Calculated properties

According to ωB97X-D3(BJ), gaseous SOF3 (name: trifluorooxosulfur) has a largest F–S–O bond angle of 110 °.